{"compound": "Y2FeAl4Ge2", "space_group": "I4/mmm", "system": "neutral Va_{Y} defect, 36-atom supercell, elemental reference states", "method": "PBEsol", "defect formation energy [eV]": 3.76}
{"compound": "FeCoPd2", "space_group": "I4/mmm", "system": "(100) surface, 7.5 Å film", "method": "PBEsol", "nearest-neighbor distance averaged over all atoms [Å]": 2.513, "height difference between the highest and lowest nuclei in the film [Å]": 5.650, "minimum nearest-neighbour distance [Å]": 2.451}